Computed values

Within HSE06, interstitial F next to interstitial H in monoclinic ZrO2 (P21/c) (charge -1, spin 1/2, about C1 symmetry, nucleus: Zr with 7 O at 2.08 to 2.27 Å, 3.24 Å from the atom with the most spin) (remark: hardly checked against measurements for such a metal; this charge is never the stable one; much of the isotropic part may be the PAW potential's error; the isotropic part is numerically unsure by about 3 MHz; the orbital term is left out, and may be large; the isotropic part lacks core polarization) is found to have an isotropic ⁹¹Zr hyperfine coupling a of 25.9 MHz. Within DD-PBE0 on HSE06 geometries, Fe on Hf's site in HfZrO4 (Pc) (polar orthorhombic phase, Hf and Zr in alternate (001) planes, charge 0, spin 3, about C1 symmetry, nucleus: Zr with 7 O at 2.02 to 2.29 Å, 3.69 Å from the atom with the most spin) (remark: hardly checked against measurements for such a metal; a lower, rearranged state exists; the isotropic part is numerically unsure by about 3 MHz; the isotropic part lacks core polarization) is found to have an isotropic ⁹¹Zr hyperfine coupling a of -1.54 MHz.